Computed values

Formula	Space group	Theory	Remark	Result
TiPBr	Pmmn	PBE+D3(BJ)	-	lowest ω_opt(Γ) (< 0 if imaginary) 74.67 cm-1
In2GaSb3	I-4m2	GGA-PBE	-	lowest ω_opt(Γ) (< 0 if imaginary) 38.35 cm-1
Pb3SnI8	P2/m	PBE+D3(BJ)	-	lowest ω_opt(Γ) (< 0 if imaginary) 19.69 cm-1; average electronic part of the relative permittivity 6.171; isotropically averaged refractive index n(λ → ∞) 2.484
FeNiS4	P2/m	MACE-MPA-0 (machine-learned potential)	-	lowest ω_opt(Γ) (< 0 if imaginary) 128.7 cm-1
WMoTe4	Cm	PET-OMat-S+D3(BJ) (machine-learned potential)	-	lowest ω_opt(Γ) (< 0 if imaginary) 75.20 cm-1
Ga4P2AsSb	R3m	GGA-PBEsol	-	lowest ω_opt(Γ) (< 0 if imaginary) 41.50 cm-1
Hf2SnS6	C2/m	SevenNet-0+D3(BJ) (machine-learned potential)	-	lowest ω_opt(Γ) (< 0 if imaginary) 50.85 cm-1
CrTaO4	Cmmm	PET-OMat-S (machine-learned potential)	-	lowest ω_opt(Γ) (< 0 if imaginary) 43.55 cm-1
CrPtTe4	P-3m1	PET-OMat-S (machine-learned potential)	-	lowest ω_opt(Γ) (< 0 if imaginary) 27.44 cm-1
In3Al2P2As3	R3m	GGA-PBEsol	-	lowest ω_opt(Γ) (< 0 if imaginary) 35.96 cm-1
In2Al5	R-3m	MACE-MPA-0 (machine-learned potential)	-	lowest ω_opt(Γ) (< 0 if imaginary) 28.42 cm-1
RuCoAl	Cmcm	PET-OMat-S (machine-learned potential)	-	lowest ω_opt(Γ) (< 0 if imaginary) 25.37 cm-1
TaNbN2	P-6m2	PET-OMAD-S (machine-learned potential)	-	lowest ω_opt(Γ) (< 0 if imaginary) 162.4 cm-1
Ga4AlAs5	I-4	PET-OMat-S (machine-learned potential)	-	lowest ω_opt(Γ) (< 0 if imaginary) 85.45 cm-1
RuCu2Al6	P-3m1	GGA-PBE	-	lowest ω_opt(Γ) (< 0 if imaginary) 84.65 cm-1
HfWO4	Cmmm	MACE-MPA-0 (machine-learned potential)	doubtful: it relaxed to a cell whose proportions differ from the given one's by over 8%	lowest ω_opt(Γ) (< 0 if imaginary) -186.0 cm-1
Pd2GeSi	Pmn2_1	MACE-MPA-0 (machine-learned potential)	-	lowest ω_opt(Γ) (< 0 if imaginary) 80.73 cm-1
SnBiSbTe4	R3m	DFT-LDA	-	lowest ω_opt(Γ) (< 0 if imaginary) 35.90 cm-1
CoNiAl2	Cmcm	EAM (force field)	-	lowest ω_opt(Γ) (< 0 if imaginary) 144.4 cm-1
GeSSe	P3m1	DFT-LDA	-	lowest ω_opt(Γ) (< 0 if imaginary) 137.7 cm-1
CoNiGeSi	Pmc2_1	SevenNet-0 (machine-learned potential)	-	lowest ω_opt(Γ) (< 0 if imaginary) 108.3 cm-1
Sb4S3Te3	C2/m	PET-OMat-S (machine-learned potential)	doubtful: it relaxed to a cell whose proportions differ from the given one's by over 8%	lowest ω_opt(Γ) (< 0 if imaginary) 27.57 cm-1
IrCo2	P-3m1	GGA-PBE	-	lowest ω_opt(Γ) (< 0 if imaginary) 102.5 cm-1
Ce2Al2GeSi	Imm2	PET-OMat-S (machine-learned potential)	-	lowest ω_opt(Γ) (< 0 if imaginary) 76.46 cm-1
ZrTi4N5	I4/m	PET-OMat-S (machine-learned potential)	-	lowest ω_opt(Γ) (< 0 if imaginary) 166.4 cm-1
CoCuSi2	Pmn2_1	GGA-PBE	-	lowest ω_opt(Γ) (< 0 if imaginary) 125.7 cm-1
HgPBr	Cm	PBE+D3(BJ)	-	lowest ω_opt(Γ) (< 0 if imaginary) 42.09 cm-1
In4TeSe2S	Cm	PET-OMAD-S+D3(BJ) (machine-learned potential)	-	lowest ω_opt(Γ) (< 0 if imaginary) 35.37 cm-1
CsReN2F2	C2/c	PET-MAD-S 1.6 (machine-learned potential)	-	lowest ω_opt(Γ) (< 0 if imaginary) -89.70 cm-1
SrCa3O4	R-3m	SevenNet-l3i5 (machine-learned potential)	-	lowest ω_opt(Γ) (< 0 if imaginary) 96.45 cm-1
CoCu3	R-3m	GGA-PBEsol	-	lowest ω_opt(Γ) (< 0 if imaginary) 88.84 cm-1
GaAl4P5	R3m	GGA-PBE	-	lowest ω_opt(Γ) (< 0 if imaginary) 67.23 cm-1; average electronic part of the relative permittivity 8.605; isotropically averaged refractive index n(λ → ∞) 2.933; Δn (n_e − n_o) -0.014